| Formula | Space group | System | Method | Remark | Result |
|---|---|---|---|---|---|
| tetragonal (P42/nmc) Hf0.5Zr0.5O2 with Mg on 3.12% of the cation sites and compensating vacancies on 1.56% of the O sites | - | clamped to the polar phase's (111) plane at -2% biaxial strain, in its own lowest orientation, one quasi-random Zr16Hf15MgO63 cell | r²SCAN+rVV10 | this method missed its lab check; the tetragonal cell is distorted, and is tetragonal only on average | ΔE relative to the polar Pca2_1 film 15.8 meV per formula unit |
| clean α-Al2O3(0001) surface | - | F atom (bonded to Xe, and to Al of the surface) of intact adsorbed XeF2, 0.73 nm⁻² coverage | r²SCAN on r²SCAN+rVV10 geometries | at best metastable, as a reacted form is lower; less sure, as electrons probably drifted into a level that the hole pulls down | Bader charge on F in the core-hole state, including the charge of the hole -0.03 e; Bader electron gain ΔN of the adsorbate in response to core ionization (overestimates the transferred charge) 0.36 |
| surface reaction Si2H6_ads + F_ads → SiH3SiH2_ads + HF_ads on Si-terminated TaSi2(10-12) | - | - | harmonic transition-state theory on optB88-vdW//rev-vdW-DF2 | the same calculation in rev-vdW-DF2 missed its lab check on barriers; a lower path, on which other bonds change too, may exist; a much lower path may exist | log₁₀(k_−1/s⁻¹), reverse step, per site with θ = 1 for each reacting adsorbate, T = 300 °C 4.6 |
| bare Cu(111) | - | reaction C6H13S* + H2 → HexSH + H* at a full inhibitor layer of hexanethiol (bound by HexSH → C6H13S* + ½ H2; 6.1 per nm²), 1.48 nm² cell | r²SCAN+rVV10 | - | Bader charge on the reacting S atom in the transition state -0.34 e |
| gas-phase dissociative ionization e⁻ + AlF3(SMe2) → AlF2(SMe2)⁺ + F + 2 e⁻ | - | - | r²SCAN-D4//ωB97X-D3(BJ) | not checked against measurements | thermochemical threshold E_th(0 K) 13.10 eV |
| a-InGaZnO (In:Ga:Zn = 2:2:1) | - | Zn atom (bonded to 4 O; 2.39 Å from the defect) at interstitial H (charge -1; as a hydroxyl; nearest metals Zn at 2.4 Å, Zn at 2.5 Å, In at 2.8 Å, In at 2.9 Å and In at 2.9 Å) | r2SCAN | not checked against measurements; a learned potential made the glass; metals trap two of the electrons, and in HSE06 such forms are almost never as stable as charge +1; includes a lasting rearrangement of the glass; without the cell's charged background, about 0.2 eV higher per unit of positive charge; with the core hole its sign may differ | Zn 1s binding energy shift without final-state effects, relative to the Zn average in the defect-free film -0.03 eV; initial-state zinc 1s core-electron binding energy minus that of the same atom without the defect 0.07 eV |
| O-adsorbed RhSi(011) (MnP-type, Si-terminated, axes b < a < c) | - | lateral cell area: 1.58 nm² | rev-vdW-DF2 | the surface itself rearranges; at best metastable in rev-vdW-DF2; lies above a mixture of thinner and denser layers in rev-vdW-DF2; may be far too high, as forms that rebuild the surface were set aside | work function at an adsorbate density of 12.6 nm⁻² 6.52 eV; adsorbate Bader charge, averaged over the adlayer, at 12.6 adsorbates/nm² -1.42 e |
| bare Ru(0001) | - | reaction RuCpEt(CO)2 → Ru(C5H5)Et(CO)* + CO* (RuCpEt(CO)2 = dicarbonyl(cyclopentadienyl)(ethyl)ruthenium) at a full inhibitor layer of bis(dimethylamino)dimethylsilane (bound by SiMe2(NMe2)2 → SiC6H17N2* + ½ H2; 1.9 per nm²), less one molecule per cell,, 1.57 nm² cell, gas at 10 Pa | transition-state theory on optB88-vdW//r²SCAN+rVV10 | not checked against measurements; an unconfirmed saddle; with estimated vibrations | Arrhenius activation energy of the reaction from the adsorbed state at 250 °C 0.08 eV; common logarithm of the forward reaction rate coefficient (per second, from the adsorbed state) at 250 °C 12.3; log10(k_−1/s⁻¹) for the reverse step at 250 °C 5.1; base-10 logarithm of the reactive sticking coefficient, 250 °C 0.0 |
| a-InGaZnO (In:Ga:Zn = 5:1:6) | - | O atom (bonded to 4 Zn; 3.75 Å from the defect) at interstitial H (charge +1; as a hydroxyl; nearest metals Zn at 2.5 Å, In at 2.6 Å, In at 2.7 Å, In at 3.1 Å and Ga at 3.2 Å) | r2SCAN | not checked against measurements; a learned potential made the glass; without the cell's charged background, about 0.2 eV higher per unit of positive charge; with the core hole its sign may differ | O 1s binding energy shift without final-state effects, relative to the O average in the defect-free film 0.18 eV; initial-state oxygen 1s core-electron binding energy minus that of the same atom without the defect 0.15 eV |
| gaseous AlCl2(OSiH3) | - | name: dichloro(siloxo)aluminium | binary-encounter-Bethe (BEB) theory on Hartree-Fock orbitals with an ωB97M-V threshold | not checked against measurements | electron collisional ionisation rate coefficient in a Maxwellian plasma with kT_e = 2 eV 1.6e-16 m³/s; electron collisional ionisation rate coefficient in a Maxwellian plasma with kT_e = 3 eV 1.8e-15 m³/s; electron collisional ionisation rate coefficient in a Maxwellian plasma with kT_e = 5 eV 1.5e-14 m³/s; electron collisional ionisation rate coefficient in a Maxwellian plasma with kT_e = 10 eV 8.8e-14 m³/s |
| indium gallium zinc oxide (InGaZnO4) | P2/m | complex of aluminum on the gallium site and an oxygen self-interstitial, row-ordered Ga/Zn, charge state 0, at the O site coordinated to 1 Ga (1.94 Å) and 3 In (2.21–2.23 Å) | r2SCAN | such values missed their lab check | O 1s E_B(defective) − E_B(pristine) in the initial-state picture for an atom 0.9 Å from the defect centre 1.20 eV; O 1s E_B(defective) − E_B(pristine) in the initial-state picture for an atom 1.8 Å from the defect centre 1.20 eV; O 1s E_B(defective) − E_B(pristine) in the initial-state picture for an atom 1.9 Å from the defect centre -0.25 eV; average change in oxygen 1s binding energy from its perfect-crystal value for 2 atoms 2.1 Å from the defect center (initial-state approximation) -0.23 eV; O 1s E_B(defective) − E_B(pristine) in the initial-state picture for an atom 2.8 Å from the defect centre 0.03 eV; average change in oxygen 1s binding energy from its perfect-crystal value for 2 atoms 3.4 Å from the defect center (initial-state approximation) -0.05 eV |
| amorphous HfO2 sandwiched between TaN(001) electrodes with 4.8 additional O atoms/nm² | - | O atom (bonded to 3 Hf at 2.09 to 2.15 Å; 4.3 Å into the amorphous HfO2 from the electrode's outer plane) in a stack | r2SCAN | one small model of the interface; the stack has a lower, rebuilt form | ground-state atoms-in-molecules (AIM) charge on O -1.35 e; number of electrons gained by the core-ionized atom in bands within ~1 eV of E_F 0.00 |
| solution-phase equilibrium [VO2(C2H4O2)(H2O)3]⁺ ⇄ [VO(C2H3O2)(OH)2(H2O)] + H⁺ + H2O (solvent: water) | - | ligand, in any protonation state: acetate | PBE0-D3(BJ)/SMD//B3LYP-D4 with 12 explicit outer waters | the same calculation in ωB97M-V/SMD missed its lab check; the method's mean absolute error on like measurements is 2.2 log units | pKa value at 25 °C 1.0 |
| a-Si3N4 with 4.3 NH2/nm² and 4.3 NH/nm² | - | reaction [C8H17O3P]H* + MoCl5 → [C8H17O3P]MoCl4* + HCl at a full inhibitor layer of octylphosphonic acid (bound by OctPO3H2 + NH2* → PC8H18O3* + NH3; 4.3 per nm²), slab cell with a surface area of 1.16 nm² | rev-vdW-DF2//r²SCAN+rVV10 | not checked against measurements; a chelated product may be lower; its edge-sharing tetrahedra may be unusually reactive; one patch of a glass that a learned potential made; the slab has a lower form | reaction energy between isolated reactants and isolated products 2.13 eV |
| adsorbed COS on alpha-quartz SiO2(0001), 9.7 geminal SiOH/nm² | - | non-dissociative adsorption, θ = 0.70 nm⁻² | r²SCAN+rVV10 | - | q_ads (Bader, net) 0.00 e; vacuum-level change caused by the adsorbate -0.17 eV |
| wurtzite CoO(0001) with 5.7 bridging OH per nm² (a model of cobalt's native oxide) | - | reaction HfCl4 → HfCl3* + Cl* at a full inhibitor layer of aniline (bound by aniline + OH* → C6H6N* + H2O; 3.6 per nm²), 1.40 nm² cell | rev-vdW-DF2//r²SCAN+rVV10 | not checked against measurements; from a constrained structure, not a true saddle; its electronic state is in doubt; the constraint may raise the top; this method nearly closes the oxide's gap | transition-state level, with the zero of energy at the separated reactants -1.81 eV; E_TS − E_IS, with the adsorbed state as initial state (IS) 0.50 eV; TS energy on the inhibited surface relative to that on the uninhibited surface, each at its best site 0.53 eV |
| gas-phase reaction SiCl3OC(CH3)(CHC(CH3)(O)) → CH3CCC(CH3)O + SiCl3OH | - | - | transition-state theory on PBE0-D3(BJ) with Lindemann falloff | the same calculation in ωB97M-V missed its lab check on main-group rates | log10 of the rate constant in s⁻¹ at 300 °C in 100 Pa of N2 -13.9 |
| H-covered Si(100)-(2×1) at 1 ML (one H per dimer atom) | - | reaction Si-H* + SiMe3(NC4H8) → Si-SiMe3* + pyrrolidine (ligand exchange on a hydrogen-ended surface), lateral cell area of 1.18 nm² | ωB97M-V//r²SCAN+rVV10 | not checked against measurements | surface reaction barrier from the adsorbed reactant, E_act 1.30 eV; ΔE‡ measured from the infinitely separated reactants 0.68 eV; reverse barrier from the adsorbed products 0.95 eV; overall barrier height, largest energy difference between any state and a later, higher one, counting desorption 1.30 eV |
| gas-phase abstraction Rh(Me-amd)(CO)2 + OH → Rh(CH3NC(CH2)NCH3)(CO)2 + H2O | - | Me-amd: N,N'-dimethylacetamidinate | PBE0-D3(BJ)//ωB97X-D3(BJ) | the same calculation in ωB97M-V missed its lab check on transition metals' reaction enthalpies | ΔH_r(T = 298 K) -90.5 kJ/mol |
| subsurface interstitial O under the Pt(111) surface | - | 2.1 O atoms/nm², most stable site up to 2.15 Å deep | RPBE on rescaled rev-vdW-DF2 geometries | the same calculation in rev-vdW-DF2 missed its lab check on pure metals | energy change on absorbing O from H2O(g) and releasing H2(g) (negative if energetically favourable) 4.07 eV; relative energy vs. surface O 2.64 eV |
| zinc blende AlAs | F-43m | palladium on the aluminum site | r²SCAN with HSE06 band edges | - | ZPL position for electron capture by a center of charge 0 1.15 eV; lattice relaxation energy for electron capture by the 0 charge state 0.16 eV; average phonon energy for electron capture in charge state 0 38 meV; lower limit of the Huang-Rhys parameter for electron capture at q = 0 4.4; classical energy barrier to non-radiative electron capture by the defect in charge state 0 1.46 eV; luminescence band width at 300 K for capture of an electron by the defect with charge 0 0.24 eV |
| gas-phase reaction InMe2(NEtMe) → InHMe2 + MeN=CHMe | - | - | transition-state theory on PBE0-D3(BJ) | not checked against measurements | log10 of the high-pressure-limit rate constant in s⁻¹ at 200 °C -1.6; log10 of the high-pressure-limit rate constant in s⁻¹ at 300 °C 1.0; log10 of the high-pressure-limit rate constant in s⁻¹ at 400 °C 2.8 |
| gas-phase reaction SiH3(OPh) → SiH3 + OPh | - | - | r²SCAN-D4//PBE0-D3(BJ) | not checked against measurements | reaction enthalpy for bond cleavage at 298 K 356.4 kJ/mol |
| the aqueous cleavage of the In-O bond of In(OH)2(H2O)-OSn(OH)3 (a cluster model of an oxide of In, Ga, Zn or Sn, such as IGZO or ITO) by F⁻ | - | 3 further explicit waters, etchant at 1 mol/L, a path on which the metal first binds the new group | r²SCAN-D4/SMD//B3LYP-D4 | this method missed its lab check; includes the metal's uptake of water; the metal may hold too few waters; forms with a further bridge, which can be much lower, were left out | Gibbs free energy of association of the separated reactants into the reactant complex at 25 °C -97.4 kJ/mol; Gibbs free energy of the first transition state (In-F bond formation) relative to the separated reactants at 25 °C -71.6 kJ/mol; ΔG of the intermediate vs. separated reactants (bond intact, new ligand other than H2O on the metal, 25 °C) -110.7 kJ/mol; free energy of the second transition state (In–O bond breaking) relative to the isolated reactants at 25 °C -76.8 kJ/mol; ΔG(separated reactants → product complex) at 25 °C -89.1 kJ/mol |
| adsorbed Cu monomer at a type-B step (triangular microfacet) on Au(111) | - | - | transition-state theory on RPBE with r²SCAN+rVV10's prefactor | the same calculation in r2SCAN+rVV10 missed its lab check on barriers; only a scale, as the barrier is under 3 kT | intralayer hop rate per path on the terrace, 100 °C 1.6e+11 s⁻¹; intralayer hop rate per path on the terrace, 250 °C 3.5e+11 s⁻¹; intralayer hop rate per path on the terrace, 400 °C 5.5e+11 s⁻¹ |
| antipolar orthorhombic Pbca Hf0.5Zr0.5O2 | - | polar-phase (001) in-plane lattice, ε_∥ = +3%, this phase in its lowest-energy epitaxial orientation, single quasirandom Hf16Zr16O64 supercell | PBEsol | not checked against measurements | ΔE relative to the polar Pca2_1 film -23.4 meV per formula unit |
| a shorted capacitor of polar (Pca21) Hf0.5Zr0.5O2 (001) between Mo(110) electrodes | - | 8 cation planes thick, ordered alloy, bcc Mo strained to fit the film, abrupt single-domain model, polarization counted from cubic fluorite, with 1/6 O removed for each outermost cation at its top interface | TASK on r²SCAN+rVV10 geometries | not checked against measurements | interface-averaged electron Schottky barrier in the up-polarized state minus that in the down-polarized state 0.03 eV |
| interstitial Ge solute atom in hydrogen-containing amorphous silicon nitride (SiN:H, 20% H) | - | charge state +4, E_F at midgap, averaged over the lowest-energy site of each cell | DD-PBE0 on r²SCAN geometries | not checked against measurements; the glass is a bond-switching model; the guest binds to a flaw of the glass in some cells | insertion energy relative to an isolated Ge atom 4.20 eV |
| the gas-phase dissociation Bi(NMe2)⁻ → Bi + NMe2⁻ | - | - | ωB97M-V//ωB97X-D3(BJ) | not checked against measurements | reaction energy for dissociation at 0 K 2.22 eV |
| a-InGaZnO (In:Ga:Zn = 3:2:1) | - | O atom (bonded to 2 In and 1 Ga; 2.44 Å from the defect) at an O vacancy (charge 0; the missing O was bonded to 2 In and 1 Ga; nearest metals In at 1.8 Å, In at 2.3 Å, Ga at 2.6 Å, Ga at 3.0 Å and Ga at 3.3 Å) | HSE06 on r²SCAN geometries | such values missed their lab check; a learned potential made the glass; it may ionize in a larger cell | NQCC C_Q for ¹⁷O 5.41 MHz |
| clean TiN(100) vs. a-SiO2 with 4.1 OH/nm² | - | initial uptake of dicarbonyl(methylcyclopentadienyl)(nitrosyl)molybdenum after the inhibitor butanethiol (100 Pa; a layer with a one-molecule gap in each cell wherever it stays), precursor partial pressure 10 Pa | transition-state theory on optB88-vdW//r²SCAN+rVV10 (no better than guessing on published processes) | r2SCAN+rVV10 missed its lab check on sticking probabilities; first steps on ideal surfaces, not a film's selectivity; one patch of a glass that a learned potential made; the limits are for a further step that takes 1 s or no time; the slab has a lower form; this approach missed its lab check on selectivity; uptake on TiN(100) is rough | lower limit of log10(uptake rate on TiN(100) / uptake rate on SiO2) at 150 °C -22.6; lower limit of log10(uptake rate on TiN(100) / uptake rate on SiO2) at 350 °C -11.1; log10 of the TiN(100)/SiO2 uptake rate ratio, upper limit, at 150 °C -11.6; log10 of the TiN(100)/SiO2 uptake rate ratio, upper limit, at 350 °C -8.6 |
| C2H6 adsorbed on the clean C54 TiSi2(001) surface | - | non-dissociative adsorption, θ = 0.64 nm⁻² | r²SCAN+rVV10 | the thin slab distorts; the surface is metastable, as it has a lower form | adsorption-induced deformation energy of the surface 0.03 eV; E(adsorbate in adsorbed geometry) − E(relaxed free adsorbate) 0.02 eV; interaction energy (E_int) of the distorted fragments, adsorbate and surface -0.48 eV; nonlocal dispersion contribution to the adsorption energy -0.19 eV |